Compound, System, Method, Remark, Result
"amorphous mixed oxide of indium, gallium and zinc in the atomic proportions 2:3:1", "O atom (bonded to 2 In and 1 Ga; to 2 In, 1 Ga and 1 Zn without the defect; 2.84 Å from the defect) at an O vacancy holding one H (charge -1; as H on metal; the missing O was bonded to 2 In, 1 Ga and 1 Zn; nearest metals In at 1.7 Å, Zn at 2.2 Å, Ga at 2.3 Å, In at 3.1 Å and Ga at 3.4 Å)", DFT (r2SCAN), "such values missed their lab check; a learned potential made the glass; it may ionize in a larger cell; metals trap two of the electrons, and in HSE06 such forms are almost never as stable as charge +1", ¹⁷O quadrupole coupling C_Q (eQV_zz/h) 5.79 MHz; asymmetry parameter η of the electric field gradient tensor 0.24
amorphous In-Ga-Zn oxide (In:Ga:Zn = 1:2:1), "O atom (bonded to 2 In and 1 Zn; 3.58 Å from the defect) at an O vacancy (charge +2; the missing O was bonded to 1 In, 1 Ga and 1 Zn; nearest metals Ga at 1.9 Å, Zn at 2.1 Å, In at 3.0 Å, In at 3.1 Å and In at 3.4 Å)", HSE06 on r2SCAN geometries, such values missed their lab check; a learned potential made the glass; the structure isn't a minimum in HSE06; includes a lasting rearrangement of the glass, ¹⁷O quadrupole coupling C_Q (eQV_zz/h) 5.93 MHz
a-Ga-Zn-O (cation ratio Ga:Zn = 5:1), "O atom (bonded to 2 Ga and 1 Zn at 1.83 to 1.98 Å), pristine, quenched model 3", HSE06 on r2SCAN geometries, such values missed their lab check; a learned potential made the glass, ¹⁷O quadrupole coupling C_Q (eQV_zz/h) 4.86 MHz
"amorphous mixed oxide of indium, gallium and zinc in the atomic proportions 1:4:1", "O atom (bonded to 3 Ga and 1 Zn; to 2 Ga and 1 Zn without the defect; 3.40 Å from the defect) at an O vacancy holding two H (charge +2; as one H on metal and a hydroxyl; the missing O was bonded to 1 In, 1 Ga and 1 Zn; nearest metals Ga at 2.0 Å, In at 2.2 Å, Zn at 2.2 Å, Ga at 3.2 Å and Ga at 3.8 Å)", LAK on r2SCAN geometries, such values missed their lab check; a learned potential made the glass, ¹⁷O quadrupole coupling C_Q (eQV_zz/h) -3.32 MHz